crystal, symmetry, system, functional, result
Co5Al4Ge, P4/mmm, -, DFT-r2SCAN, shear modulus 111 GPa; Young's modulus 276 GPa
Ho2SeS2, Immm, -, DFT-HSE06, lattice thermal conductivity in its best direction at 300 K by the Boltzmann equation in HSE06 7.09 W/(m K)
lithium vanadium pyrophosphate (LiVP₂O₇), No. 4, -, r²SCAN+rVV10, theoretical band gap 1.02 eV
Ag₃Sc₅, No. 123, -, DFT-r2SCAN, volume 21.2 Å³/atom
Cu₂O₅Sc₂, No. 33, -, r²SCAN+U, formation energy -2.53 eV/atom
Cd2ZnS3, Imm2, -, perturbation theory (r²SCAN), "electronic permittivity, as AMSET was given it 5.5"
zinc-blende gallium antimonide, -, start: HSE06, G0W0 from HSE06 (with r²SCAN's spin-orbit coupling added), least direct gap by G0W0 from HSE06 with spin-orbit coupling 0.72 eV; excess of the least direct gap over the band gap by G0W0 from HSE06 with spin-orbit coupling 0.00 eV
Zn2SiO4, I-42d, -, DFT-r2SCAN, electronic permittivity by r2SCAN 3.22